First-principles data

Task: estimate the PET-OMAD-S (machine-learned potential) result for the (11-20) surface of Ca2Cl3Br [P-6m2] (7.1 Å film).
Answer: surface energy 0.13 J/m2

Task: estimate the PBE result for In substituting for Si (next to 6 Cu and 3 Sc) in scandium copper silicide ScCuSi [P-62m, no. 189] (1 in 9).
Answer: density of states within about 0.4 eV of the Fermi level 0.305 states/eV per atom

Q: What does PBE0@PBE give for ordered Sn<sub>0.5</sub>Ge<sub>0.5</sub>Bi<sub>2</sub>Te<sub>4</sub> [Cm, no. 8] (remark: doubtful: the step to a band edge, which was taken from another method's bands, may not hold here)?
A: The calculated band gap is 0.61 eV.

Q: What does vdW-DF-cx give for a neutral Si vacancy defect (site 3 of 3) in ordered PdNiGe<sub>0.5</sub>Si<sub>1.5</sub> [Pm, no. 6] (32-atom cell)?
A: The density of states within about 0.4 eV of the Fermi level is 0.294 states/eV per atom.

Task: estimate the PBEsol result for a (10-10) slab of L11 NiCu (4.9 Å film).
Answer: density of states within about 0.2 eV of the Fermi level 1.308 states/eV per atom

Measurements on Al (fcc, Fm-3m) find a vacancy formation energy of 0.66 eV (quenching).
Q: What does PBEsol give for a neutral Al vacancy in hexagonal close-packed Al (48-atom cell, from the pure elements)?
A: The formation energy is 0.65 eV.

Task: estimate the PET-OMAD-S (machine-learned potential) result for the (110) surface of SrHg [Pm-3m] (11.4 Å film).
Answer: surface energy 0.44 J/m2

Task: estimate the HSE06 result for the (11-20) surface of Al2PAs [P3m1] (11.9 Å film).
Answer: electron affinity 3.63 eV